DFT results

Task: estimate the HSE06 result for Nb on Si's site in alpha-quartz SiO2 in P3221 (charge 0, spin 1/2, about C2 symmetry, nucleus: O with 2 Si at 1.61 Å, 4.26 Å from the atom with the most spin, mean of 2 alike).
Answer: ¹⁷O isotropic hyperfine coupling constant -0.53 MHz, ¹⁷O axial hyperfine parameter b with A∥ = a + 2b -0.14 MHz, ¹⁷O CQ -5.04 MHz, EFG asymmetry (Vxx − Vyy)/Vzz 0.36 and net spin within the atom's Voronoi cell 0.000 electrons

Q: What does r²SCAN on HSE06 geometries give for a defect pair of La replacing Hf and an O vacancy (LaHf–VO) in monoclinic hafnium dioxide (charge +2, spin 1/2, on the O site with 3 Hf at a mean 2.08 Å, about C1 symmetry, nucleus: O with 3 Hf at 2.13 to 2.59 Å and 1 O at 2.39 Å, with the most spin) (remark: in a test radical the isotropic part was over 25% off the all-electron value)?
A: The ¹⁷O isotropic hyperfine coupling constant is -83.4 MHz and the ¹⁷O axial hyperfine parameter b with A∥ = a + 2b is -97.7 MHz.

Task: estimate the PBEsol on HSE06 geometries result for F on O's site in HfSiO4 in I41/amd (charge 0, spin 1/2, about Cs symmetry, nucleus: O with 1 Si at 1.61 Å and 2 Hf at 2.17 Å, 1.61 Å from the atom with the most spin) (remark: this charge is never the stable one).
Answer: ¹⁷O isotropic hyperfine coupling constant -66.2 MHz, ¹⁷O axial hyperfine parameter b with A∥ = a + 2b -8.66 MHz and net spin within the atom's Voronoi cell 0.058 electrons

Task: estimate the HSE06 result for interstitial Fe (Fe_i) in alpha-aluminium oxide (charge +3, spin 1/2, about Ci symmetry, nucleus: O with 1 Fe at 1.88 Å and 4 Al at 1.91 to 2.16 Å, 1.88 Å from the atom with the most spin, mean of 2 alike).
Answer: ¹⁷O isotropic hyperfine coupling constant 0.25 MHz, ¹⁷O axial hyperfine parameter b with A∥ = a + 2b -5.08 MHz, ¹⁷O CQ -2.92 MHz, EFG asymmetry (Vxx − Vyy)/Vzz 0.63, net spin within the atom's Voronoi cell 0.010 electrons and atomic p spin population ρp (PAW sphere) 0.005 electrons

Task: estimate the PBEsol on HSE06 geometries result for interstitial O in InGaZnO4 in P2/m (Ga and Zn ordered in rows, charge +1, spin 1/2, about Cs symmetry, nucleus: O with 1 O at 1.31 Å, 1 Ga at 2.04 Å and 1 In at 2.31 Å, part of the defect and with the most spin) (remark: the state is in doubt).
Answer: ¹⁷O isotropic hyperfine coupling constant -17.0 MHz, ¹⁷O axial hyperfine parameter b with A∥ = a + 2b -67.7 MHz and net spin within the atom's Voronoi cell 0.405 electrons

Task: estimate the HSE06 result for Ti replacing Hf (TiHf) in HZO in Pc (polar orthorhombic phase, Hf and Zr in alternate (001) planes, charge -1, spin 1/2, about C1 symmetry, nucleus: O with 1 Hf at 2.01 Å, 1 Zr at 2.11 Å and 1 Ti at 2.13 Å, 2.13 Å from the atom with the most spin).
Answer: ¹⁷O isotropic hyperfine coupling constant 1.89 MHz, ¹⁷O axial hyperfine parameter b with A∥ = a + 2b -1.51 MHz, ¹⁷O CQ 1.72 MHz, EFG asymmetry (Vxx − Vyy)/Vzz 0.54 and net spin within the atom's Voronoi cell 0.013 electrons

Task: estimate the HSE06 result for a vacancy of Ti in rutile TiO2 in P42/mnm (charge 0, spin 1, about C1 symmetry, nucleus: O with 3 Ti at 1.93 to 2.05 Å, 2.65 Å from the atom with the most spin) (remark: the state is in doubt).
Answer: ¹⁷O isotropic hyperfine coupling constant -2.39 MHz, ¹⁷O axial hyperfine parameter b with A∥ = a + 2b -1.91 MHz, ¹⁷O CQ 1.73 MHz, EFG asymmetry (Vxx − Vyy)/Vzz 0.73, net spin within the atom's Voronoi cell 0.018 electrons and s-orbital spin population in the atom's PAW sphere 0.001 electrons

Q: What does r²SCAN on HSE06 geometries give for P replacing O (PO) in zinc(II) oxide (charge 0, spin 1/2, about C1 symmetry, nucleus: O with 4 Zn at 1.96 to 1.98 Å, 3.29 Å from the atom with the most spin) (remark: in a test radical the isotropic part was over 25% off the all-electron value)?
A: The ¹⁷O isotropic hyperfine coupling constant is -9.97 MHz and the ¹⁷O axial hyperfine parameter b with A∥ = a + 2b is -4.93 MHz.